1. Sr2Sb2Te, (101) film, film thickness ~12 Å, plane indexed on the ordered lattice: vdW-DF3-opt1 (remark: doubtful) work function 2.77 eV
2. Mg6MnGa2 [P-62m, hexagonal], (10-10) surface, 20.8-Å-thick slab: HSE06 (remark: not the ground state) net magnetic moment μ 0.47 μ_B/atom
3. Cu2CdSiS4 [I-42m, tetragonal], (100) surface, 5.4-Å-thick slab: LDA conduction band minimum below the vacuum level 4.73 eV
4. ilmenite-type ZnGeO3 [R-3], Nb substituting for Zn, 1 in 8: PBE0-1/3 calculated largest energy gap near the Fermi level 4.322 eV, net μ_spin per cell 3 μB, maximum atom-resolved spin moment 1.694 μB
5. dilithium peroxide (LiO) [P-6m2, hexagonal], (11-20) surface, 7.8-Å-thick slab: HSE06 IP 4.90 eV
6. PdNi5 [P-6m2], (11-20) surface, 5.1 Å film: HSE06 calculated energy gap 0.00 eV
7. ordered Hf0.5Ti0.5SSe [P2/m, monoclinic]: rVV10 G_Hill 23.64 GPa, VRH-averaged elastic modulus E 58.65 GPa, polycrystalline Poisson's ratio ν (Hill average) 0.240
8. CrRh2 [P-62m]: PBEsol lowest zone-center optical phonon frequency (negative if imaginary) 114.6 cm⁻¹
9. CuB2C8N8 [C2/m]: HSE06+D3 atomic volume 15.1 A^3/atom
10. ZrTa2Ir2Ga2 [R-3m, rhombohedral]: HSEsol electronic density of states near the Fermi level (within about 0.4 eV) 0.231 states/eV per atom
11. La3N2S [P-3m1, trigonal], (11-20) surface, 7.6-Å-thick slab: PBEsol electronic density of states near the Fermi level (within about 0.2 eV) 0.478 states/eV per atom
12. ZrNi2Si2 [I4/mmm], Pd substituting for Zr, 1 in 5: r2SCAN electronic density of states near the Fermi level (within about 0.4 eV) 0.550 states/eV per atom
13. ordered Sn0.0625Ge0.5625Si0.375 [R3m, rhombohedral], neutral Ge-site vacancy (site 2 of 9), 48-atom cell, μi = μi(pure element): MACE-MPA-0 (machine-learned potential) energy of formation 2.19 eV
14. ordered Cd0.2Zn0.8S [Imm2, orthorhombic], (100) surface, 5.8-Å-thick slab: PBEsol surface energy 0.53 J/m^2
15. FrLuS2, (11-20) film, ca. 8 Å thick, in the ordered crystal's own setting, outermost Fr sites occupied by Rb: HSE06 calculated lowest direct band-gap energy E_dir 3.203 eV
16. ZrSn2S4Se2 [C2/m]: r2SCAN calculated largest energy gap near the Fermi level 0.704 eV, calculated energy gap between occupied and unoccupied states 0.704 eV
17. Sr6Pt2Au [P-31m, trigonal], (11-20) surface, 11.1-Å-thick slab: HSE06 (remark: doubtful) electronic density of states near the Fermi level (within about 0.2 eV) 0.446 states/eV per atom
18. Mg2PtPd3 [Cmmm, orthorhombic], (010) surface, 12.1-Å-thick slab: optPBE-vdW (remark: doubtful) electronic density of states near the Fermi level (within about 0.2 eV) 0.568 states/eV per atom
19. Nb8V2Mo, (100) film, ca. 8 Å thick, in the ordered crystal's own setting, outermost V sites occupied by Ta: HSE06 calculated energy gap 0.00 eV
20. Ag5Al [C2/m, monoclinic]: WC electronic density of states near the Fermi level (within about 0.4 eV) 0.267 states/eV per atom
21. dinickel silicide (Ni2Si) [Pmmn, orthorhombic], (010) surface, 7.5-Å-thick slab: r2SCAN+rVV10 surface energy 2.38 J/m^2
22. CaZn2GaSi [I-4m2, tetragonal], Cd-for-Ga substitution, site fraction 1/5: r2SCAN+SOC (remark: doubtful: it includes the strain energy of another functional's geometry) energy of substitution 0.43 eV
23. AuZn5 [P-62m, hexagonal], (10-10) surface, 16.5-Å-thick slab: r2SCAN electronic density of states near the Fermi level (within about 0.2 eV) 0.195 states/eV per atom
24. Ti2FePtSb2 [I-42d], (110) surface, 6.4 Å film: HSE06 mean nearest-neighbour distance 2.416 Å, film thickness t from the outermost nuclear positions 4.878 Å, minimum atomic pair distance r_min 2.146 Å